According to DFT-r2SCAN, interstitial germanium diffusion in cuprite (copper(I) oxide) (path: the lowest for long-range travel, charge +2) (remark: a rival form or path lies close; not checked against measurements) has a lowest principal value of the saddle's elastic dipole less the ground state's orientation average (positive if it expands the crystal) of -7.3 eV, a middle principal value of the saddle's elastic dipole less the ground state's orientation average (positive if it expands the crystal) of -7.1 eV and a highest principal value of the saddle's elastic dipole less the ground state's orientation average (positive if it expands the crystal) of -3.0 eV.
According to DFT-PBEsol, interstitial nickel diffusion in wurtzite beryllium oxide (space group P6<sub>3</sub>mc) (path: the lowest for long-range travel within one plane, charge 0) (remark: a rival form or path lies close; not checked against measurements) has a lowest principal value of the saddle's elastic dipole less the ground state's orientation average (positive if it expands the crystal) of -6.3 eV, a middle principal value of the saddle's elastic dipole less the ground state's orientation average (positive if it expands the crystal) of -0.6 eV and a highest principal value of the saddle's elastic dipole less the ground state's orientation average (positive if it expands the crystal) of 7.4 eV.
At the DFT-HSE06 level, vacancy-assisted diffusion of substitutional nitrogen on oxygen sites in hafnon (hafnium silicate) (path: the lowest for long-range travel along one line, charge -1) (remark: a rival form or path lies close; not checked against measurements) shows a lowest principal value of the saddle's elastic dipole less the ground state's orientation average (positive if it expands the crystal) of 0.3 eV, a middle principal value of the saddle's elastic dipole less the ground state's orientation average (positive if it expands the crystal) of 5.5 eV and a highest principal value of the saddle's elastic dipole less the ground state's orientation average (positive if it expands the crystal) of 16.0 eV.
According to DFT-PBEsol, Ti migration by the interstitial mechanism in alpha-quartz GeO2 (space group P3121) (path: the lowest for long-range travel, charge +2) (remark: not checked against measurements) has a lowest principal value of the saddle's elastic dipole less the ground state's orientation average (positive if it expands the crystal) of -8.3 eV, a middle principal value of the saddle's elastic dipole less the ground state's orientation average (positive if it expands the crystal) of -4.4 eV and a highest principal value of the saddle's elastic dipole less the ground state's orientation average (positive if it expands the crystal) of 2.4 eV.